{"formula": "crystalline Al on top of a-ZrO2, with 2 interfacial O atoms per nm²", "xc": "r2SCAN with HSE06 band edges", "remark": "a learned potential made the glass; doubtful", "p-type Schottky barrier [eV]": 4.26}
{"formula": "a-B2Ti2O7/4H-SiC interface", "xc": "r2SCAN with hybrid band edges", "remark": "a learned potential made the glass", "valence band offset (VBO, barrier for holes) [eV]": 2.476}
{"formula": "crystalline Ta3Mo on amorphous HfO2 with 4.5 O/nm² between them", "xc": "r2SCAN with HSE06 band edges", "remark": "a learned potential made the glass; doubtful", "p-type Schottky barrier [eV]": 3.981}
{"formula": "AgMn on top of a-HfO2", "xc": "r2SCAN with HSE06 band edges", "remark": "a learned potential made the glass; doubtful", "p-type Schottky barrier [eV]": 3.922}
{"formula": "crystalline Ti3WN4 on top of a-HfO2", "xc": "r2SCAN with HSE06 band edges", "remark": "a learned potential made the glass; doubtful", "p-type Schottky barrier [eV]": 4.348}
{"formula": "a-Zr0.9Ti0.1O1.22N0.52/GaN interface", "xc": "r2SCAN with hybrid band edges", "remark": "a learned potential made the glass", "valence band offset (VBO, barrier for holes) [eV]": 0.11}
{"formula": "Ti3Zr on top of a-Al2O3", "xc": "r2SCAN with HSE06 band edges", "remark": "a learned potential made the glass; doubtful", "p-type Schottky barrier [eV]": 4.767}
{"formula": "MoTa on top of a-ZrO2", "xc": "r2SCAN with HSE06 band edges", "remark": "a learned potential made the glass; doubtful", "p-type Schottky barrier [eV]": 3.963}
{"formula": "W3Cr on top of a-HfSiO4", "xc": "r2SCAN with HSE06 band edges", "remark": "a learned potential made the glass; doubtful", "p-type Schottky barrier [eV]": 4.52}
{"formula": "Sn3Cr on amorphous Al2O3", "xc": "r2SCAN with HSE06 band edges", "remark": "a learned potential made the glass; doubtful", "p-type Schottky barrier [eV]": 4.134}
{"formula": "a-Sc0.5Zr0.5O1.5N0.17/GaN interface", "xc": "r2SCAN with hybrid band edges", "remark": "a learned potential made the glass", "valence band offset (VBO, barrier for holes) [eV]": 0.571}
{"formula": "R-3m Bi(01-12) on Fm-3m PbS(100)", "xc": "r2SCAN+rVV10 with HSE06 band edges", "remark": "this method failed a lab check: a barrier's change between two metals on one substrate", "p-type Schottky barrier [eV]": 0.37}
{"formula": "AuPb on top of a-HfSiO4", "xc": "r2SCAN with HSE06 band edges", "remark": "a learned potential made the glass; doubtful", "p-type Schottky barrier [eV]": 4.516}
{"formula": "Nb3In on top of a-HfO2", "xc": "r2SCAN with HSE06 band edges", "remark": "a learned potential made the glass; doubtful", "p-type Schottky barrier [eV]": 4.067}
{"formula": "crystalline V3TiN4 on amorphous ZrO2 with 4.5 O/nm² between them", "xc": "r2SCAN with HSE06 band edges", "remark": "a learned potential made the glass; doubtful", "p-type Schottky barrier [eV]": 2.801}
{"formula": "crystalline Zr3HfN4 on top of a-HfO2, with 7 interfacial O atoms per nm²", "xc": "r2SCAN with HSE06 band edges", "remark": "a learned potential made the glass; doubtful", "p-type Schottky barrier [eV]": 3.329}
{"formula": "largely disordered Zr3Ru on top of a-HfO2, with 2 interfacial O atoms per nm²", "xc": "r2SCAN with HSE06 band edges", "remark": "a learned potential made the glass; doubtful", "p-type Schottky barrier [eV]": 4.305}
{"formula": "Pm-3n V3Sn(100)/Pm-3m CsPbCl3(100)", "xc": "r2SCAN+rVV10 with HSE06 band edges", "remark": "this method failed a lab check: a barrier's change between two metals on one substrate", "p-type Schottky barrier [eV]": 0.37}
{"formula": "a-Ge0.8B0.2O1.9/GaN interface", "xc": "r2SCAN with hybrid band edges", "remark": "a learned potential made the glass", "valence band offset (VBO, barrier for holes) [eV]": 2.565}
{"formula": "crystalline Os3Zr on amorphous HfO2 with 2 O/nm² between them", "xc": "r2SCAN with HSE06 band edges", "remark": "a learned potential made the glass; doubtful", "p-type Schottky barrier [eV]": 3.558}
{"formula": "crystalline Hf3Pd on top of a-Al2O3", "xc": "r2SCAN with HSE06 band edges", "remark": "a learned potential made the glass; doubtful", "p-type Schottky barrier [eV]": 4.783}
{"formula": "a-HfSiO4/4H-SiC interface", "xc": "r2SCAN with hybrid band edges", "remark": "a learned potential made the glass", "valence band offset (VBO, barrier for holes) [eV]": 2.862}
{"formula": "NbZr on amorphous Al2O3", "xc": "r2SCAN with HSE06 band edges", "remark": "a learned potential made the glass; doubtful", "p-type Schottky barrier [eV]": 4.582}
{"formula": "crystalline Ru3Ta on top of a-ZrO2, with 2 interfacial O atoms per nm²", "xc": "r2SCAN with HSE06 band edges", "remark": "a learned potential made the glass; doubtful", "p-type Schottky barrier [eV]": 3.559}